Simulation summary

HSEsol run on K2NaSb in P63/mmc finished: computed band gap = 0.97 eV
HSE06 run on tetragonal BaO2 finished: computed least direct gap = 3.82 eV
PBE run on ScAsO4 in I41/a finished: shear modulus = 65.3 GPa, Young's modulus = 172 GPa
HSE06 run on Ca4P2Te in No. 12 finished: volume = 33.6 Å³/atom
r²SCAN0 run on LiBF4 in No. 88 finished: formation energy = -3.24 eV/atom; vs lab value: LiBF4 (P3121): formation enthalpy -1838.4 kJ/mol, or -3.1756 eV/atom (298 K)
r²SCAN run on KCuZnAs4 in I-4m2 finished: net magnetic moment = 0.00 μB/atom
PBE run on AlCr3O6 in No. 146 finished: formation energy = -2.20 eV/atom
r²SCAN run on BaRhO3 in No. 194 (remark: the magnetic order is undecided) finished: largest atomic moment = 0.23 μB, magnetisation = 0.08 T, size of the spin polarisation at Fermi level = 57 %, lead of parallel spins over the best other order = 0.0 meV per magnetic atom